(0001) face of β-Si₃N₄ carrying 6.0 Si–H and 6.0 NH per nm², etch step (*N)2(*NH)SiH + HF(g) → (*N)2SiHF···*NH2 (HF adding across the Si-N back bond (to *NH)), 1.50 nm² supercell by r2SCAN+rVV10 => Si-F distance at the transition state (a bond that the reaction forms) 2.22 Å, N-H distance at the transition state (a bond that the reaction forms) 1.07 Å, fluorine–hydrogen separation in the transition state for the bond that breaks 1.47 Å, lower limit for the imaginary reaction-coordinate frequency of the activated complex 281 1/cm
Si(110), with one H on each top Si atom, etch step (*Si)(*SiH)2Si• + NF3(g) → (*Si)(*SiH)2SiF + NF2(g) (the dangling bond taking F from NF3), 1.25 nm² cell by r2SCAN+rVV10 => Si-F distance at the transition state (a bond that the reaction forms) 2.62 Å, fluorine–nitrogen separation in the transition state for the bond that breaks 1.53 Å, lower limit for the imaginary reaction-coordinate frequency of the activated complex 410 1/cm